Calculated properties

## AlAs3In2 (I-4m2)
DFT-r2SCAN results
enthalpy of formation: -0.46 eV per atom

## As3Nb4P (C2)
LAK results
remark: doubtful: it includes the strain energy of another functional's geometry
enthalpy of formation: -0.75 eV per atom

## RuIr (P-3m1)
DFT-PBE results
remark: doubtful: it includes the strain energy of another functional's geometry
enthalpy of formation: -0.01 eV per atom

## SnGe (Imm2)
revPBE results
remark: doubtful: it includes the strain energy of another functional's geometry
enthalpy of formation: 0.07 eV per atom

## LiNa2O6Rh3 (C2/m)
revPBE results
remark: doubtful: it includes the strain energy of another functional's geometry
enthalpy of formation: -1.07 eV per atom

## CSi7 (Cm)
DFT-PBEsol results
enthalpy of formation: 0.14 eV per atom

## CdSe3Te3Zn5 (Cm)
PET-OMAD-S (machine-learned potential) results
enthalpy of formation: -0.51 eV per atom

## sodium cuprate(III) (C2/m)
MACE-MPA-0 (machine-learned potential) results
enthalpy of formation: -1.13 eV per atom

## BaSnPCl (R3m)
rev-vdW-DF2 results
enthalpy of formation: -1.24 eV per atom

## orthorhombic MgGeN2 (Pna21)
DFT-PBEsol results
remark: doubtful: it includes the strain energy of another functional's geometry
enthalpy of formation: -0.70 eV per atom

## CsCl-type CsH (Pm-3m)
PET-MAD-S 1.6 (machine-learned potential) results
enthalpy of formation: -0.23 eV per atom
measured: CsH (Fm-3m): formation enthalpy -54.18 kJ/mol (298 K)

## Pt4SSe7 (Pm)
DFT-r2SCAN results
remark: doubtful: it includes the strain energy of another functional's geometry
enthalpy of formation: -0.42 eV per atom

## ZnGaAlO4 (Imma)
SevenNet-l3i5 (machine-learned potential) results
enthalpy of formation: -2.20 eV per atom

## Janus SSeSn (P3m1)
rev-vdW-DF2 results
enthalpy of formation: -0.41 eV per atom

## I2Te2Th (C2/m), isolated sheet, 1 ML
PET-MAD-S 1.6+D3(BJ) (machine-learned potential) results
enthalpy of formation: -1.28 eV per atom

## InGaAlBP4 (Cm)
PET-MAD-S 1.6+D3(BJ) (machine-learned potential) results
enthalpy of formation: -0.32 eV per atom

## Ge3N8Si2Sn (R-3m)
DFT-PBE results
enthalpy of formation: -0.06 eV per atom

## half-Heusler MnNiSb (F-43m)
DFT (LDA) results
remark: doubtful: it includes the strain energy of another functional's geometry
enthalpy of formation: 0.03 eV per atom

## MoSiTi (Ima2)
DFT-r2SCAN results
enthalpy of formation: -0.58 eV per atom

## SrCu2O3 (Cmmm)
DFT-r2SCAN results
enthalpy of formation: -1.51 eV per atom

## GeS2Sb2Te2 (R3m)
rev-vdW-DF2 results
enthalpy of formation: -0.19 eV per atom

## CoMoSi (F-43m)
DFT-PBE results
enthalpy of formation: -0.21 eV per atom

## GeSi4Sn3 (P2)
DFT-PBE results
remark: doubtful: it includes the strain energy of another functional's geometry
enthalpy of formation: 0.14 eV per atom

## As4OS2Se3, isolated sheet
DFT-PBE results
enthalpy of formation: -0.18 eV per atom